Compound	Space group	Case	Functional	Remark	Result
CuNiTe2(10-10)	P-3m1, #164	7.2 Å thick film	DFT-PBE	-	mean distance to the nearest neighbour 2.589 Å; distance between the film's outermost nuclei 5.843 Å; shortest distance between two atoms 2.541 Å
ordered Ta0.5Nb0.5Ru	P2/m, #10	-	DFT-PBEsol	-	shortest distance between two atoms 2.577 Å
CoNiSi2	Pmc21, #26	-	DFT (r2SCAN)	doubtful: it includes the strain energy of another functional's geometry	formation energy -0.46 eV per atom
Al2InO6Sc	R3, #146	cadmium incorporated on the aluminum sublattice (Cd_{Al}) (site 1 of 2), sublattice concentration 1/8	DFT-PBEsol	doubtful	net spin moment of the cell 1 μB
Hf3Se8W	Pmm2, #25	-	DFT (r2SCAN)	-	density of states within about 0.4 eV of the Fermi level 0.325 states/eV per atom
ordered GaSe0.5S0.5	-	neutral sulfur-on-selenium antisite (S_{Se}) in a sheet, supercell size: 36 atoms	DFT (r2SCAN)	doubtful	electron affinity 3.51 eV
BiGe2Sb3Te8	Cm, #8	two-dimensional crystal, 1-layer-thick film	MACE-MPA-0 (machine-learned potential)	doubtful: it includes the strain energy of another functional's geometry	formation energy -0.15 eV per atom
Co3FeMnNi3	P4mm, #99	-	DFT-PBEsol	-	density of states within about 0.4 eV of the Fermi level 1.191 states/eV per atom; spin polarisation near the Fermi level -5.17 %; largest spin moment on one atom 2.641 μB